{"formula": "tetragonal ZrGeSb", "sg": "P4/nmm", "case": "at the r2SCAN equilibrium geometry", "xc": "DFT-PBEsol", "ballistic conductance per unit area across the (001) plane [×10¹⁵ S/m²]": 0.215, "ballistic conductance per unit area across the (100) plane [×10¹⁵ S/m²]": 0.517, "ballistic conductance per unit area across the (110) plane [×10¹⁵ S/m²]": 0.441, "ballistic conductance per unit area across the (101) plane [×10¹⁵ S/m²]": 0.478, "ballistic conductance per unit area across the (111) plane [×10¹⁵ S/m²]": 0.433}
{"formula": "rhombohedral Li3Al2", "sg": "R-3m", "case": "at the r2SCAN equilibrium geometry", "xc": "LAK", "ballistic conductance per unit area across the (0001) plane [×10¹⁵ S/m²]": 0.405, "ballistic conductance per unit area across the (10-10) plane [×10¹⁵ S/m²]": 0.446, "ballistic conductance per unit area across the (11-20) plane [×10¹⁵ S/m²]": 0.438, "ballistic conductance per unit area across the (10-11) plane [×10¹⁵ S/m²]": 0.434}
{"formula": "tetragonal LaOsSi3", "sg": "I4mm", "case": "at the r2SCAN equilibrium geometry", "xc": "r²SCAN+SOC", "ballistic conductance per unit area across the (001) plane [×10¹⁵ S/m²]": 0.510, "ballistic conductance per unit area across the (100) plane [×10¹⁵ S/m²]": 0.357, "ballistic conductance per unit area across the (110) plane [×10¹⁵ S/m²]": 0.344, "ballistic conductance per unit area across the (101) plane [×10¹⁵ S/m²]": 0.391, "ballistic conductance per unit area across the (111) plane [×10¹⁵ S/m²]": 0.366}
{"formula": "trigonal MoNiP8", "sg": "P-31c", "case": "at the r2SCAN equilibrium geometry", "xc": "hybrid DFT (HSE06)", "remark": "its Fermi surface is small, so slight doping could change this greatly; this method found a gap on its coarse mesh, which may be false", "ballistic conductance per unit area across the (0001) plane [×10¹⁵ S/m²]": 0.0509, "ballistic conductance per unit area across the (10-10) plane [×10¹⁵ S/m²]": 0.0270, "ballistic conductance per unit area across the (11-20) plane [×10¹⁵ S/m²]": 0.0271, "ballistic conductance per unit area across the (10-11) plane [×10¹⁵ S/m²]": 0.0336}
{"formula": "HfRuSi", "sg": "P-62m", "case": "r2SCAN structure", "xc": "DFT (r2SCAN)", "ballistic conductance per unit area across the (0001) plane [×10¹⁵ S/m²]": 0.812, "ballistic conductance per unit area across the (10-10) plane [×10¹⁵ S/m²]": 0.218, "ballistic conductance per unit area across the (11-20) plane [×10¹⁵ S/m²]": 0.215, "ballistic conductance per unit area across the (10-11) plane [×10¹⁵ S/m²]": 0.709}
{"formula": "palladium cobaltate delafossite", "case": "at the r2SCAN equilibrium geometry", "xc": "LAK", "ballistic conductance per unit area across the (0001) plane [×10¹⁵ S/m²]": 0.0283, "ballistic conductance per unit area across the (10-10) plane [×10¹⁵ S/m²]": 0.384, "ballistic conductance per unit area across the (11-20) plane [×10¹⁵ S/m²]": 0.420, "ballistic conductance per unit area across the (10-11) plane [×10¹⁵ S/m²]": 0.380}
{"formula": "orthorhombic Pd2B", "sg": "Pnnm", "xc": "r²SCAN+SOC", "remark": "not checked against measurements", "ballistic conductance per unit area across the (111) plane [×10¹⁵ S/m²]": 0.555, "ballistic conductance per area, mean over all planes [×10¹⁵ S/m²]": 0.624}
{"formula": "Ni5Ga3", "sg": "Cmmm", "case": "with the a axis shorter than b", "xc": "hybrid DFT (HSE06)", "remark": "not checked against measurements; this method has a lower state, which isn't used", "ballistic conductance per unit area across the (111) plane [×10¹⁵ S/m²]": 0.570, "ballistic conductance per area, mean over all planes [×10¹⁵ S/m²]": 0.577}
{"formula": "cubic Sc2Ir", "sg": "Fd-3m", "case": "at the r2SCAN equilibrium geometry", "xc": "hybrid DFT (HSE06)", "ballistic conductance per unit area across the (001) plane [×10¹⁵ S/m²]": 0.227, "ballistic conductance per unit area across the (110) plane [×10¹⁵ S/m²]": 0.237, "ballistic conductance per unit area across the (111) plane [×10¹⁵ S/m²]": 0.240}
{"formula": "orthorhombic Y3Ge5", "sg": "Fdd2", "case": "r²SCAN meta-GGA geometry, axes labelled b, c, a from longest to shortest", "xc": "LAK", "ballistic conductance per unit area across the (111) plane [×10¹⁵ S/m²]": 0.234}
{"formula": "Lu2Ni12As7", "sg": "P-6", "case": "r2SCAN structure", "xc": "hybrid DFT (HSE06)", "ballistic conductance per unit area across the (0001) plane [×10¹⁵ S/m²]": 0.428, "ballistic conductance per unit area across the (10-10) plane [×10¹⁵ S/m²]": 0.195, "ballistic conductance per unit area across the (11-20) plane [×10¹⁵ S/m²]": 0.197, "ballistic conductance per unit area across the (10-11) plane [×10¹⁵ S/m²]": 0.406}
{"formula": "S phase (Al2CuMg)", "xc": "LAK", "remark": "not checked against measurements", "ballistic conductance per unit area across the (001) plane [×10¹⁵ S/m²]": 0.669, "ballistic conductance per unit area across the (100) plane [×10¹⁵ S/m²]": 0.619, "ballistic conductance per unit area across the (010) plane [×10¹⁵ S/m²]": 0.485, "ballistic conductance per unit area across the (110) plane [×10¹⁵ S/m²]": 0.616, "ballistic conductance per unit area across the (101) plane [×10¹⁵ S/m²]": 0.669, "ballistic conductance per unit area across the (011) plane [×10¹⁵ S/m²]": 0.640}